Calculated properties

Q: What does rev-vdW-DF2 give for a sheet of WS2 (two layers, turned 180°, S over S)?
A: The lattice constant a is 3.169 angstrom, the average nearest-neighbor distance ⟨dNN⟩ is 2.416 angstrom, the height difference Δz between the highest and lowest atoms is 9.947 angstrom and the centre-to-centre interlayer spacing is 6.790 angstrom.

Q: What does DFT (PBEsol) give for YbTlSSe (space group R3m)?
A: The lattice constant a is 4.020 angstrom, the lattice parameter c is 21.73 angstrom, the volumetric mass density is 8.001 g/cm3, the average nearest-neighbor distance ⟨dNN⟩ is 2.845 angstrom and the average distance between Tl and its 6 nearest neighbours is 3.140 angstrom.

Task: estimate the PBE+D3(BJ) result for a two-dimensional crystal of InBiPBr (bilayer, 180° twist, Bi on top of Br).
Answer: lattice constant a 3.990 angstrom, average nearest-neighbor distance ⟨dNN⟩ 2.831 angstrom, height difference Δz between the highest and lowest atoms 13.74 angstrom and centre-to-centre interlayer spacing 8.685 angstrom

Task: estimate the DFT (PBE) result for TaTiCN (space group P3m1).
Answer: lattice constant a 3.061 angstrom, lattice parameter c 5.397 angstrom, volumetric mass density 9.664 g/cm3, average nearest-neighbor distance ⟨dNN⟩ 2.211 angstrom and average distance between Ti and its 6 nearest neighbours 2.206 angstrom